Computed values

formula, space group, case, theory, remark, result
Zn2IrSr, "P63/mmc, #194", "gold on the zinc site (AuZn), on 1 of 16 sublattice sites", r2SCAN meta-GGA, -, substitutional energy 0.1 eV
ZnSnSb2, I-42d, "Na substituting for Zn, 1 in 8", SOGGA11, doubtful: it includes the strain energy of another functional's geometry, substitutional energy 1.1 eV
Ir5V2Nb, "Amm2, #38", -, r2SCAN meta-GGA, -, average DOS within approximately ±0.4 eV of the Fermi level 0.757 states/eV per atom; isotropic shear modulus μ (Hill approximation) 159.4 GPa; modulus of elasticity (Hill average) 408.6 GPa; formation energy referenced to the Amm2 phases of V3Ir5 and Nb3Ir5 4.222 meV atom⁻¹; Voigt-Reuss-Hill Poisson ratio ν_VRH 0.282; isotropic aggregate VP 5.587 km/s
CaCo2SiGe, I4mm, "Sn substituting for Si, 1 in 5", DFT-LDA, -, average DOS within approximately ±0.4 eV of the Fermi level 0.589 states/eV per atom
Al4CuPt3Ca2, "P-4m2, #115", "neutral missing platinum atom (VPt) (4-fold site), supercell of 30 atoms", r2SCAN meta-GGA, -, average outward displacement of the defect's nearest neighbors -0.265 angstrom; largest displacement of a host atom 0.291 angstrom
Zr2SSe2Te, Cm, "sheet, 1 layer", HSE06+D3(BJ), doubtful: this k-mesh is coarse for a metal, E_vac − E_CBM 5.0 eV
Nb2Zr3Ge3, "P63/mcm, #193", -, rev-vdW-DF2, -, average DOS within approximately ±0.4 eV of the Fermi level 0.598 states/eV per atom
Rh7Mo, "Fm-3m, #225", "neutral molybdenum-on-rhodium antisite (MoRh) (next to 2 Mo and 10 Rh), supercell of 32 atoms", HSE12, -, average DOS within approximately ±0.4 eV of the Fermi level 0.635 states/eV per atom
barium zincate (100), "Pna21, #33", t_film = 15.8 Å, HSE06 hybrid DFT, -, computed band gap 3.0 eV
cristobalite silica, "P41212, #92", "neutral missing silicon atom (VSi), supercell of 24 atoms", DFT (PBEsol), -, net spin magnetisation per cell 4 μB; maximum spin magnetic moment on a single atom 0.768 μB; median optical transition energy E_med 2.489 eV
Zn4Au3Rh2, "P-3m1, #164", -, vdW-DF3-opt1, doubtful: it includes the strain energy of another functional's geometry, E_form -0.3 eV atom⁻¹
NiCo3Ti2, "R-3m, #166", "hafnium on the titanium site (HfTi), on 1 of 8 sublattice sites", r2SCAN meta-GGA, -, spin polarisation near the Fermi level -28.79 %; net spin magnetisation per cell 11 μB; maximum spin magnetic moment on a single atom 1.590 μB
ZrBr2I2, P-1, "V substituting for Zr, 1 in 6", DFT-LDA, -, net spin magnetisation per cell 0.999 μB; maximum spin magnetic moment on a single atom 1.066 μB
In3PtSc4 (110), "P4/mmm, #123", t_film = 11.4 Å, HSE06 hybrid DFT, -, average DOS within approximately ±0.2 eV of the Fermi level 0.448 states/eV per atom
rubidium niobate, "R3m, #160", -, HSE06 hybrid DFT, -, electron band mass 1.26 m_0
Sc2HfIr2, P-3m1, "(11-20) surface, 8.9 Å film", HSE06 hybrid DFT, -, average DOS within approximately ±0.2 eV of the Fermi level 0.646 states/eV per atom
CoIrGe4 (101), "P4/mmm, #123", t_film = 13.3 Å, BLYP, -, workfunction 4.2 eV
Cu2CoSiO5, C2/m, -, optB88-vdW, -, average DOS within approximately ±0.4 eV of the Fermi level 0.588 states/eV per atom; spin polarisation near the Fermi level -35.22 %; maximum spin magnetic moment on a single atom 2.555 μB
La2Pd6In, P-3m1, "(10-11) surface, 11.6 Å film", HSE06 hybrid DFT, -, computed band gap 0.0 eV
BaBiO3, P-1, "Sb substituting for Bi (site 2 of 2), 1 in 6", DFT-LDA, -, average DOS within approximately ±0.4 eV of the Fermi level 0.041 states/eV per atom
InZn3Cu4La2, "P-4m2, #115", "neutral missing copper atom (VCu) (site 2 of 3), 30-atom supercell, elemental reference states", BEEF-vdW, doubtful: it includes the strain energy of another functional's geometry, E_form 0.2 eV
Mo2WTa3 (100), "Cmmm, #65", t_film = 4.6 Å, DFT (PBEsol), -, average DOS within approximately ±0.2 eV of the Fermi level 1.297 states/eV per atom
Ta2NbMoSe8, P-6m2, "neutral Se vacancy (site 2 of 4), 36-atom cell", rVV10, -, average DOS within approximately ±0.4 eV of the Fermi level 0.479 states/eV per atom
protactinium tetrachloride (110), "I41/amd, #141", t_film = 8.8 Å, DFT (PBEsol), doubtful, workfunction 5.0 eV
Au3Pd, "P63/mmc, #194", -, PET-OMAD-S (machine-learned potential), -, V/N 16 A^3/atom
Sc6RuP2, P-62m, "(10-10) surface, 6.2 Å film", MACE-MPA-0 (machine-learned potential), -, surface energy σ 1.1 J m-2
MnCsF4, "P4/n, #85", "zinc on the manganese site (ZnMn), on 1 of 4 sublattice sites", HSE06 hybrid DFT, -, computed largest gap near EF 3.619 eV; computed HOMO-LUMO gap 3.619 eV; net spin magnetisation per cell 11 μB; maximum spin magnetic moment on a single atom 3.426 μB
La2Pt3Zn4In, P-4m2, "neutral In-on-La antisite, 30-atom cell, from the pure elements", r2SCAN+D3(BJ)-ATM, doubtful: it includes the strain energy of another functional's geometry, E_form 2.5 eV
TaHf2S3Se3, "R3, #146", "sheet, 1L nanosheet", r2SCAN+D3(BJ), -, mean distance to the closest neighbouring atom 2.535 angstrom; thickness between the outermost atoms 3.060 angstrom; lattice parameter along the a axis 6.230 angstrom
PdPtCo3 (11-20), "R3m, #160", t_film = 6.6 Å, DFT (PBEsol), -, workfunction 4.7 eV
Ga2SiS (110), "I-42d, #122", t_film = 5.9 Å, HSE06 hybrid DFT, -, computed band gap 0.8 eV
ZnAgMgSr (11-20), "R3m, #160", t_film = 9.3 Å, DFT (PBEsol), -, surface energy σ 0.8 J m-2